Compound  Symmetry  Functional  Result
AgO6OsSr2  P-1, no. 2  r2SCAN  density of states at the Fermi level with spin-orbit coupling 0.35 per eV per atom
FeTa5  C2/m, no. 12  r2SCAN  density of states at the Fermi level with spin-orbit coupling 0.84 per eV per atom; cohesive energy per atom with spin-orbit coupling (SOC) 7.02 eV per atom
AcAuMg2  Cmcm, no. 63  r2SCAN  density of states at the Fermi level with spin-orbit coupling 0.61 per eV per atom
GeIrLa  P63/mmc, no. 194  r2SCAN  density of states at the Fermi level with spin-orbit coupling 0.81 per eV per atom